AlClI2 adsorbed on Al-terminated Al3Ta(110); rev-vdW-DF2; d$_{min}$(Al–Ta), adsorbate Al to surface Ta 2.69 angstrom; shortest bond from adsorbate Al to surface Al 2.89 angstrom; d$_{min}$(Cl–Al), adsorbate Cl to surface Al 2.42 angstrom; d$_{min}$(I–Al), adsorbate I to surface Al 2.90 angstrom; d(Al–Cl) in the adsorbate 2.33 angstrom; longest Al-I bond length in the adsorbate 2.70 angstrom